Simulation summary

formula  space group  case  experimental value  functional  result
Hf₄NiCu  No. 123  -  -  HSE06  enthalpy of formation -0.19 eV per atom
Ag  -  +1% uniaxial strain parallel to [110]  unstrained Ag (Fm-3m): plasma energy 9.1 eV (Drude, interband term separate)  WC  average DOS within approximately ±0.2 eV of the Fermi level 0.259 states/eV per atom; average electron speed at the Fermi level 14.49 10⁵ m/s; ħω_p (directional average) 9.289 eV; direction-averaged ρλ 8.396 10⁻¹⁶ Ω m²; energy difference ΔE with respect to the unstrained lattice 0.219 meV/atom; applied uniaxial stress (σ > 0 for tension) 0.709 GPa